gaseous Ta(SH)2, name: bis(sulfanyl)tantalum by ωB97M-V//ωB97X-D3(BJ) (remark: a ground state's spin is unsure) => contribution of tantalum 6s atomic orbitals to the molecular orbital holding the excess electron in the relaxed anion 50 %, contribution of tantalum 5d atomic orbitals to the molecular orbital holding the excess electron in the relaxed anion 39 %, contribution of hydrogen 1s atomic orbitals to the molecular orbital holding the excess electron in the relaxed anion 4 %, fraction of the relaxed anion's excess-electron orbital outside the occupied free-atom shells 4 %, √⟨r²⟩ of the excess-electron orbital at the anion's equilibrium structure 2.1 Å
near-interfacial V_O in an amorphous HfO2/In2O3 bilayer, both layers amorphous, 6.5 Å into the amorphous In2O3 from interface 2, total charge +1, reaction: H in the O vacancy → the vacancy + H on a nearby anion by HSE06 + transition-state theory with a kT/h prefactor (remark: one path at one site in one model; not checked against measurements) => log₁₀ of the forward reaction rate (s⁻¹) including zero-point energy at 125 °C -3.1, log₁₀ of the forward reaction rate (s⁻¹) including zero-point energy at 400 °C 3.6, base-10 logarithm of the reverse rate constant (s⁻¹) including zero-point energy at 125 °C -11.9, base-10 logarithm of the reverse rate constant (s⁻¹) including zero-point energy at 400 °C -1.6